{"compound": "adsorbate-free (111) surface of CoSi2 with Si/Co/Si as its top three atomic layers", "system": "I atom (bonded to Hf, and to Co and Si of the surface; one of 2 alike) of intact adsorbed HfI4, adsorbed at a surface density of 0.91 × 10¹⁴ per cm²", "method": "PBEsol ΔSCF on r²SCAN+rVV10 geometries", "remark": "its lab check passed, but had no case like this; at best metastable, as a reacted form is lower", "EB(I 3d5/2) (EF = 0, calibrated to one experimental line) [eV]": 619.86}
{"compound": "NH2NH adsorbed on Ru(0001) precovered with 5.9 Cl per nm²", "system": "1.02 nm² cell", "method": "r²SCAN+rVV10//rev-vdW-DF2", "remark": "the same calculation in rev-vdW-DF2 missed its lab check on clean surfaces", "ΔEf [NH3(g)/H2(g) reference] [eV]": 0.55, "change in adsorption energy relative to the clean surface (positive = weaker binding) [eV]": 0.50}
{"compound": "cyclopentadienyl tris(dimethylamino)hafnium on the clean Ir(111) surface", "system": "adsorbed as the whole molecule, 0.98 per square nanometre", "method": "r²SCAN+rVV10", "remark": "partly dissociated, with a bond stretched by over 18%", "length of the shortest adsorbate-to-surface Hf-Ir bond [Å]": 2.60, "length of the shortest adsorbate-to-surface C-Ir bond [Å]": 2.10, "largest-magnitude change in Hf-C bond length on adsorption (signed) [Å]": 2.332, "largest-magnitude change in Hf-N bond length on adsorption (signed) [Å]": 0.256, "largest change in C–C bond distance upon adsorption [Å]": 0.095}
{"compound": "V_O near the GeO2/Ge(001) interface", "system": "at a depth of 1.9 Å in amorphous GeO2 from interface 1, 2-fold coordinated by Ge", "method": "HSE06", "remark": "one site in one model; shallow levels aren't counted", "defect charge stable across the Ge bandgap [e]": 0.00}
{"compound": "CH3CH2OH adsorbed on Mo(110) with an I precoverage of 5.3 nm⁻²", "system": "surface cell area 1.12 nm²", "method": "rev-vdW-DF2", "remark": "this method missed its lab check on clean surfaces; the layer rearranges into a higher form than its reference, and a lower one may exist", "Ead (negative = bound) [eV]": -0.80, "change in adsorption energy relative to the clean surface (positive = weaker binding) [eV]": 0.12}
{"compound": "reaction H2O + SiH2(OH)(SiH3) → SiH(OH)2(SiH3) + H2 in aqueous solution", "system": "undissociated species, c = 1 mol/L, pure H2O as implicit solvent only", "method": "DLPNO-CCSD(T)/CBS//B3LYP-D4 plus ωB97M-V/SMD solvation", "remark": "checked against only a few measurements", "Gibbs free energy of reaction at 25 °C [kJ/mol]": -77.1}
{"compound": "reaction Ti(N(CH3)2)3Cp(g) + 25/8 SiH2I2(g) → TiSi(s) + SiI4(g) + 3 CH3NCH2(g) + 5/2 C2H4(g) + 9/8 SiI2(g) + 17/8 H2(g)", "method": "RPBE//rev-vdW-DF2", "remark": "this method missed its lab check, putting depositions too far uphill", "electronic reaction energy ΔEr [eV]": 4.18, "Gibbs free energy of reaction at 200 °C and 1 bar partial pressure of each gas [eV]": -0.07, "Gibbs free energy of reaction at 300 °C and 1 bar partial pressure of each gas [eV]": -0.89, "Gibbs free energy of reaction at 400 °C and 1 bar partial pressure of each gas [eV]": -1.70}
{"compound": "InGaZnO4 in the amorphous state", "system": "reaction Ga-O + CH3OH → Ga-OCH3 + H-O of one molecule with one Ga-O bond, single reaction site chosen for low E_product, 1.84 Å bond, first shell of attacked Ga: 4 O, of leaving O: 2 Ga and 1 Zn, θ at O = 111° and 123° relative to the bond", "method": "PBE0-D3(BJ) on r²SCAN+rVV10 geometries", "remark": "not checked against measurements; a learned potential made the glass; other bonds change too; the search is unsure in glasses with a metal", "ΔE(free molecule + empty glass → pre-reaction complex) [eV]": 0.49}
{"compound": "amorphous In-Ga-Zn-O (In:Ga:Zn = 10:1:1)", "system": "In atom (bonded to 5 O; 3.15 Å from the defect) at an O vacancy holding two H (charge 0; as two H on metals; the missing O was bonded to 2 In and 1 Ga; nearest metals In at 1.8 Å, In at 2.1 Å, Ga at 2.9 Å, In at 3.2 Å and In at 3.5 Å)", "method": "r2SCAN", "remark": "not checked against measurements; a learned potential made the glass; with the core hole its sign may differ", "initial-state indium 1s core-electron binding energy minus its mean value in the film without defects [eV]": 0.19, "initial-state chemical shift of the In 1s XPS binding energy from the same atom's defect-free value [eV]": -0.05}
{"compound": "interstitial Sb in amorphous SiBCN containing 8% H", "system": "charge +3, Fermi level at the gap centre, ⟨lowest-energy site⟩ averaged over the simulation cells", "method": "PBEsol on r²SCAN geometries", "remark": "not checked against measurements; the glass is a bond-switching model; the guest binds to a flaw of the glass in some cells; the glass settled further in some cells", "insertion energy relative to bulk Sb [eV]": 2.85, "solution energy relative to a free Sb atom [eV]": -0.25}
{"compound": "gaseous MnOCl", "system": "name: chlorooxomanganese", "method": "binary-encounter-Bethe (BEB) theory on G0W0 levels//ωB97X-D3(BJ)", "remark": "not checked against measurements; spin-contaminated", "total EI cross section (100 eV) [Å²]": 8.34, "total EI cross section (200 eV) [Å²]": 7.03, "total EI cross section (500 eV) [Å²]": 4.39, "total EI cross section (1000 eV) [Å²]": 2.74}
{"compound": "interstitial H in amorphous In-Sn-Zn oxide (In:Sn:Zn = 1:1:1)", "system": "150-atom sample no. 4, Fermi level at the conduction band minimum, against ½H2", "method": "HSE06 (relaxed in HSE06)", "remark": "a learned potential made the glass; not checked against measurements", "formation energy E^f[X^q] of the lowest-energy site, q = +1 [eV]": -1.41, "energy of formation at the most favourable site (charge -1, only the hydride included at -1) [eV]": 1.09, "formation energy E_f at the most favorable site for OH with two neighboring trapped electrons at charge -1 [eV]": 0.11}
{"compound": "Ce_Ti-doped TiO2 anatase (I41/amd) at 1.56% Ti-site occupancy (4.6×10^20 cm^-3)", "system": "neutral dopants in a periodic supercell, undoped r2SCAN lattice parameters, without SOC", "method": "r2SCAN", "remark": "not checked against measurements", "cell volume times rms matrix element of the dopant potential between conduction states separated by 0.66 Å⁻¹ and lying 0.12 eV from the band edge [eV Å³]": 67}
{"compound": "adsorbate-free Cu (111) facet", "system": "N atom (in CH3N; bonded to C, and to 3 Cu of the surface) of the adsorbed product of the step NMe2* → NMe* + CH3* (earlier: NMe2 is adsorbed alone), adsorbed at a surface density of 1.14 × 10¹⁴ per cm²", "method": "r²SCAN ΔSCF on r²SCAN+rVV10 geometries", "remark": "not checked against measurements; the product may have lower forms", "core-level N 1s binding-energy shift (relative to N bonded to H and 2 C in gaseous HNMe2, after adding the adsorbate-free surface's work function) [eV]": -3.57, "initial-state part of the N 1s shift (relative to N bonded to H and 2 C in gaseous HNMe2, after adding the adsorbate-free surface's work function) [eV]": 1.39, "final-state (screening) part of the N 1s shift (relative to N bonded to H and 2 C in gaseous HNMe2, after adding the adsorbate-free surface's work function) [eV]": -4.96}
{"compound": "amorphous HfO2 with 6.7 F per nm²", "system": "F atom (bonded to Xe, and to Hf of the surface) of intact adsorbed XeF2, coverage 0.84 per nm²", "method": "HSE06 ΔSCF on r²SCAN+rVV10 geometries", "remark": "its lab check passed, but had no case like this; one small patch, and a learned potential made the glass; the surface is metastable, as it has a lower form; at best metastable, as a reacted form is lower; less sure, as electrons probably drifted into a level that the hole pulls down", "F 1s BE (vs. E_vac of the adsorbate-free surface, one-point calibration to experiment) [eV]": 691.65}
{"compound": "Nb_5 on clean TaC(100)", "system": "lowest-lying isomer found, unreacted with the support", "method": "RPBE", "remark": "the same calculation in r2SCAN+rVV10 missed its lab check", "energy released per atom when isolated adatoms aggregate into the cluster (positive if exothermic) [eV]": 1.45, "binding energy of one atom to the rest of the adsorbed cluster, relative to an isolated adatom (positive if bound) [eV]": 1.19, "energy per atom relative to the bulk metal [eV]": 0.98, "energy released per atom on forming the adsorbed cluster from free gas-phase atoms (positive if exothermic) [eV]": 5.41, "binding energy relative to separate adsorbed clusters of 3 and 2 atoms (positive if bound) [eV]": 2.06}
{"compound": "amorphous In-Ga mixed oxide with a molar In-to-Ga ratio of 1:5", "system": "H on metal at an O vacancy holding one H (charge -1; with two electrons trapped on metals)", "method": "HSE06 on r²SCAN geometries", "remark": "such values missed their lab check, which had only other elements; a learned potential made the glass; some sites may ionize in a larger cell; some sites aren't minima in HSE06; some sites include a lasting rearrangement of the glass; most sites are probably less stable than at charge +1", "magnitude of the ²H NQCC C_Q, 29-site average [MHz]": 0.077, "min abs(C_Q) for ²H over 29 sites [MHz]": 0.037, "²H nuclear quadrupole coupling constant C_Q (absolute value, maximum over 29 sites) [MHz]": 0.116, "1σ scatter of absolute ²H C_Q values over 29 sites [MHz]": 0.019, "site-averaged ²H quadrupolar coupling magnitude abs(C_Q) over 6 sites bonded to 1 Ga [MHz]": 0.078, "site-averaged ²H quadrupolar coupling magnitude abs(C_Q) over 13 sites bonded to 2 Ga [MHz]": 0.084}
{"compound": "a (100) superlattice of anatase TiO2 and SiO2", "system": "2 and 1 cation planes in turn, stress-free, space group P1, the ideal anatase cell's axes, single domain at 0 K and fixed strain", "method": "PBEsol", "remark": "the same calculation in r2SCAN+rVV10 missed its lab check", "relative permittivity perpendicular to the layers, evaluated between ±1 MV/cm": 29.0, "ΔP(1 MV/cm) normal to the layers, stiffer sense [μC cm⁻²]": 2.47, "energy density stored under 1 MV/cm along the superlattice normal, stiffer sense [J/cm³]": 1.23, "induced polarization at 1 MV/cm perpendicular to the layers, softer sense [μC cm⁻²]": 2.49, "stored energy density at 1 MV/cm, cross-plane, in the softer sense [J/cm³]": 1.24}
{"compound": "Ti", "space_group": "P63/mmc, no. 194", "system": "migration of the phosphorus interstitial", "method": "r2SCAN", "remark": "not checked against measurements; reaching this path from the most stable site may cost more", "migration energy Em within the (001) plane excluding ZPE [eV]": 0.76, "Em in the (001) plane (incl. ZPE) [eV]": 0.74}
{"compound": "CdS", "space_group": "F-43m", "system": "in tension along [110], other stresses relaxed", "method": "r2SCAN", "minimum eigenvalue of the acoustic tensor at 15% tensile strain [GPa]": 2.9}
{"compound": "Ge", "system": "nitrogen-vacancy complex, at the measured lattice, charge -2, spin 1/2, about Cs symmetry, nucleus: Ge with 4 Ge at 2.46 to 2.53 Å, 2.53 Å from the atom with the most spin, mean of 2 alike", "method": "r²SCAN on HSE06 geometries", "remark": "probably depends on the cell's size; sensitive to the k-mesh; the isotropic part lacks core polarization", "a_iso(⁷³Ge) [MHz]": -29.6, "uniaxial part (A∥ − A_iso)/2 of the Ge-73 hyperfine tensor [MHz]": -3.52}
{"compound": "HfO2 in the polar orthorhombic (Pca2₁) phase with anion-site N (3.12%) and compensating vacancies on 1.56% of the O sites", "system": "epitaxial (001) film, -2% in-plane biaxial strain, Hf32O61N2 supercell, single domain, 1 = long axis, 3 = direction of P with fluorite as reference", "method": "LDA", "remark": "not checked against measurements", "second-order elastic constant C11 [GPa]": 484, "second-order elastic constant C22 [GPa]": 423, "second-order elastic constant C33 [GPa]": 451, "second-order elastic constant C23 [GPa]": 165, "second-order elastic constant C13 [GPa]": 161, "second-order elastic constant C12 [GPa]": 219}
{"compound": "pseudomorphic Al0.25Ga0.75N on GaN(0001)", "system": "N atom (bonded to 4 Ga at 1.93 to 1.97 Å; 3.2 Å from the defect's centre; 3.6 Å into the GaN from the interface at the N face (000-1) of GaN) at an N vacancy (charge +1; 3.6 Å into the GaN from the interface at the N face (000-1) of GaN) in a stack", "method": "PBEsol ΔSCF on HSE06 geometries", "remark": "atoms' shifts narrowly missed their lab check; one small model of the interface; the alloy is an ordered stand-in", "N 1s chemical shift relative to the same atom in the absence of the defect [eV]": 0.36, "N 1s ΔBE, initial-state part (with defect minus without, same atom) [eV]": 0.45, "final-state contribution to the N 1s core-level shift relative to the same atom without the defect [eV]": -0.09}
{"compound": "clean (10-10)-oriented InN surface", "system": "reaction N2H4(g) → N2H3* + H* (dissociative adsorption; N2H3 goes to the In atom and H to the N atom) at two top atoms that face each other across a trough (bare In and bare N), 1.61 nm² surface cell", "method": "RPBE//r²SCAN+rVV10", "remark": "not checked against measurements", "reactant adsorption energy (negative if bound) [eV]": -1.03, "E(product) − E(separated reactants) [eV]": -1.55}
{"compound": "tetragonal BaTiO3", "space_group": "P4mm", "system": "interstitial Pt", "method": "DD-RSH-CAM + a hydrogenic model with r²SCAN's band mass", "remark": "the perfect host is probably unstable at 0 K; a lower state may be missing; spin-orbit coupling matters here, and is left out; less sure for a partly filled d or f shell; this method missed its lab check", "(+/2+) charge transition level above the VBM [eV]": 4.31, "(+/2+) charge transition level below the CBM [eV]": 0.00, "(0/+) charge transition level above the VBM [eV]": 4.31, "donor ionization energy (0/+) [eV]": 0.00}
{"compound": "amorphous Ga-Zn oxide (Ga:Zn = 1:5)", "system": "O atom (bonded to 4 Zn; 2.97 Å from the defect) at interstitial H (charge -1; as a hydroxyl; nearest metals Zn at 2.4 Å, Ga at 2.4 Å, Zn at 2.5 Å, Zn at 2.7 Å and Zn at 2.7 Å)", "method": "HSE06 on r²SCAN geometries", "remark": "such values missed their lab check; a learned potential made the glass; metals trap two of the electrons, and in HSE06 such forms are almost never as stable as charge +1; includes a lasting rearrangement of the glass", "electric quadrupole coupling constant C_Q of the O-17 nucleus [MHz]": 3.21}
{"compound": "β-Si3N4(0001) with 6.0 NH2 and 6.0 NH per nm²", "system": "band of the bend of NH bonded to Ru and Si (mixed with the bend of CH bonded to two C and Ru; the higher in wavenumber of 2 such; one mode per cell) at the reacting site after the step N-H* + Ru(EtCp)(dmpd) → N-Ru(EtCp)* + Hdmpd (dmpd = 2,4-dimethylpentadienyl), 1.5 nm² cell", "method": "PBEsol", "remark": "such values missed their lab check in r2SCAN+rVV10; the product may have lower forms", "harmonic vibrational wavenumber ν̃ [cm⁻¹]": 996}
{"compound": "CH3C(O)CHC(CH2)O adsorbate on the Si-terminated (011) surface of PtSi (axis setting b < a < c) precovered with 15.8 Si atoms per nm²", "system": "surface cell area 1.58 nm²", "method": "rev-vdW-DF2", "remark": "this method missed its lab check on clean surfaces; the surface itself rearranges; the layer rearranges into a higher form than its reference, and a lower one may exist; the search may have missed a lower arrangement of the layer", "energy of formation from CH4(g), H2O(g) and H2(g) [eV]": 3.85, "change in adsorption energy relative to the clean surface (positive = weaker binding) [eV]": 0.44}
{"compound": "H-passivated GaN(000-1)", "system": "reaction Zn(C2H5)2(g) + H* → ZnC2H5* + C2H6(g) (exchange with a surface group; the molecule's C atom bonds to the surface group's H atom, and the rest of the molecule stays on the surface) at a surface N atom, H adatoms at 0.75 per surface atom, 1.05 nm² cell", "method": "HSE06-D3(BJ)//r²SCAN+rVV10", "remark": "not checked against measurements", "activation barrier relative to the adsorbed state [eV]": 1.17, "transition state energy with respect to the isolated reactants [eV]": -0.24, "reverse barrier from the adsorbed products [eV]": 1.07, "Ea,overall incl. desorption (largest energy increase from any state to a later one) [eV]": 1.17}
{"compound": "Ni(PF3)4(g) = Ni(s) + 4 PF3(g)", "method": "RPBE//rev-vdW-DF2", "remark": "this method missed its lab check, putting depositions too far uphill", "Gibbs free energy of reaction at 200 °C and 1 bar partial pressure of each gas [eV]": -1.11, "Gibbs free energy of reaction at 300 °C and 1 bar partial pressure of each gas [eV]": -1.59, "Gibbs free energy of reaction at 400 °C and 1 bar partial pressure of each gas [eV]": -2.06}
{"compound": "antipolar o-Hf0.5Zr0.5O2 (Pbca) with Ti substituted at 12.5% of the cation sites", "system": "εxx = εyy = -2% referred to the polar phase's (111) plane, this phase's own lowest-energy orientation, one SQS realization, Hf14Zr14Ti4O64", "method": "r²SCAN+rVV10", "remark": "not checked against measurements", "smallest pseudocubic lattice constant [Å]": 4.940, "middle pseudocubic lattice parameter [Å]": 4.999, "longest pseudocubic axis [Å]": 5.176}
{"compound": "the gas-phase abstraction Ru(MeCp)2 + O → Ru(cyclo[C(CH2)CHCHCHCH])(MeCp) + OH", "method": "ωB97X-D3(BJ)", "length of the reacting C–H bond in the first reactant [Å]": 1.10, "MBO of the reacting C–H bond in reactant 1": 0.96, "Hirshfeld partial charge on the Ru atom of the first reactant [e]": 0.30, "C Hirshfeld charge (reaction site, first reactant) [e]": -0.11}